First-principles data

Crystal; System; Functional; Result
silicon (Si); nearest-neighbor S_Si–F_i pair, C1 geometry, q = +1; HSE06 at r2SCAN's lattice; "bond length F-Si (at the defect, 64-site cell, one k-point) 1.614 Å; mean distance from S to 3 Si neighbours (for the defect's S, 64-site cell, one k-point) 2.296 Å"
4H-silicon carbide; point defect F_C, 4H host, defect with charge 0 and Cs point-group symmetry; PBEsol at r2SCAN's lattice; bond length F-Si (at the defect) 1.714 Å